Computed values

1. Rb3Bi2ScS6 (C2/m): r²SCAN+rVV10 shifted to the HSE06 gap calculated energy difference ΔE (absorption onset minus band gap) 0.55 eV, absorption threshold for vertical transitions at α = 10 μm⁻¹ 3.16 eV, absorption coefficient at 589 nm from direct transitions 0.00 per μm, ideal PCE at 0.5 μm absorber thickness (direct transitions only) 3.1 %
2. CdHgS₂ (Pnma, no. 62): r²SCAN+rVV10 shifted to the HSE06 gap calculated energy difference ΔE (absorption onset minus band gap) 0.47 eV, absorption threshold for vertical transitions at α = 10 μm⁻¹ 2.58 eV, absorption coefficient at 589 nm from direct transitions 6.9 per μm, ideal PCE at 0.5 μm absorber thickness (direct transitions only) 19.5 %
3. S₄TaTl (C2/c, no. 15): r²SCAN+rVV10 shifted to the HSE06 gap calculated energy difference ΔE (absorption onset minus band gap) 0.00 eV, absorption threshold for vertical transitions at α = 10 μm⁻¹ 2.26 eV, absorption coefficient at 589 nm from direct transitions 8.2 per μm, ideal PCE at 0.5 μm absorber thickness (direct transitions only) 29.1 %
4. BaSrPdO3 (Imm2): r²SCAN shifted to the HSE06 gap calculated energy difference ΔE (absorption onset minus band gap) 0.63 eV, absorption threshold for vertical transitions at α = 10 μm⁻¹ 3.53 eV, absorption coefficient at 589 nm from direct transitions 0.00 per μm, ideal PCE at 0.5 μm absorber thickness (direct transitions only) 7.4 %
5. BiNSr₃ (P6₃/mmc, no. 194): r²SCAN+rVV10 shifted to the HSE06 gap calculated energy difference ΔE (absorption onset minus band gap) 0.20 eV, absorption threshold for vertical transitions at α = 10 μm⁻¹ 1.87 eV, absorption coefficient at 589 nm from direct transitions 13 per μm, ideal PCE at 0.5 μm absorber thickness (direct transitions only) 25.5 %
6. Cs4Pb3Cl10 (I4/mmm): r²SCAN shifted to the HSE06 gap with spin–orbit coupling calculated energy difference ΔE (absorption onset minus band gap) 0.00 eV, absorption threshold for vertical transitions at α = 10 μm⁻¹ 3.34 eV, absorption coefficient at 589 nm from direct transitions 2.7 per μm, ideal PCE at 0.5 μm absorber thickness (direct transitions only) 23.3 %
7. Ag4CdGe2S7 (Cc): r²SCAN shifted to the HSE06 gap calculated energy difference ΔE (absorption onset minus band gap) 0.11 eV, absorption threshold for vertical transitions at α = 10 μm⁻¹ 2.94 eV, absorption coefficient at 589 nm from direct transitions 3.2 per μm, ideal PCE at 0.5 μm absorber thickness (direct transitions only) 22.0 %
8. AuBr₆Os (C2/m, no. 12): r²SCAN+rVV10 shifted to the HSE06 gap calculated energy difference ΔE (absorption onset minus band gap) 0.04 eV, absorption threshold for vertical transitions at α = 10 μm⁻¹ 1.36 eV, absorption coefficient at 589 nm from direct transitions 16 per μm, ideal PCE at 0.5 μm absorber thickness (direct transitions only) 31.9 %